We ran DFT-PBEsol on CaZn2S2Te in Imm2 (remark: doubtful: it includes the strain energy of another functional's geometry) and found that its energy of formation is -0.90 eV/atom. We ran DFT-PBE on Ni2CoWSi8 in P4mm, #99 and found that its density is 5.855 g/cm³, its mean distance to the nearest neighbour is 2.339 Å, its lattice constant a is 3.683 Å, its lattice constant c is 12.23 Å and its mean distance from the W site to its 8 nearest neighbours is 2.613 Å. When C2Si in P3m1, #156 (under biaxial strain of -1.2% in the (0001) plane) is calculated with DFT-PBE, the calculated band gap is 1.17 eV. We ran MACE-MPA-0 (machine-learned potential) on RuCo3NiSi10 in Cm and found that its volume is 13.5 Å³/atom. When ScLaBaO4 in I4mm, #107 is calculated with DFT-PBEsol, the lattice constant a is 4.049 Å, the lattice constant c is 12.81 Å, the density is 6.093 g/cm³ and the mean distance to the nearest neighbour is 2.179 Å. We ran DFT (LDA) on TiO2(B) (under biaxial strain of -1.5% in the (001) plane) and found that its mean electron mass is 1.76 m_e. As measured, unstrained TiO2 (anatase, I41/amd) has an electron mass of 1 m_e (smallest effective mass, slightly oxygen-deficient). We ran PET-OMat-S (machine-learned potential) on ordered Sn0.5Ge0.5Se0.75Te0.25 in Pmmm, #47 and found that its shear modulus (Hill average) is 25.58 GPa and its Young's modulus (Hill average) is 65.10 GPa. When ordered Cd0.5Zn0.5O in P-4m2, #115 is calculated with DFT-PBEsol, the volume is 13.9 Å³/atom. When Sn3SiSe8 in P-3m1 is calculated with LAK, the hole mass (harmonic mean over directions) is 0.703 m_e. When Co6FeMn in P4/mmm, #123 (uniaxial strain ε = -1.6% along [110]) is calculated with DFT (LDA), the volume is 9.7 Å³/atom. When NbRuO4 in Cmmm, #65 (uniaxial strain ε = +0.8% along [100]) is calculated with DFT-PBE, the longest distance from O to its first shell of neighbours is 2.045 Å and the mean transverse strain is -0.169 %. We ran rev-vdW-DF2 on ZnCl2 in C2/m, #12 and found that its calculated band gap is 4.04 eV.